DFT results

compound & case & theory & remark & TS Ru···F distance (bond cleavage) [Å] & absolute value of the transition-state imaginary frequency, frozen slab [cm^-1] & net charge on the adsorbate at the saddle point (Bader partitioning) [e] & ZPE(TS) − ZPE(reactant state) [eV] \\
\hline
the reaction RuF* → Ru* + F* on Ru/Si-terminated CsCl-type RuSi(110) precovered with 14.4 Ru per nm² & 0.97 nm² cell & rev-vdW-DF2 & the surface itself rearranges; the program warned about an electronic state & 2.60 & 127 & -0.56 & -0.02 \\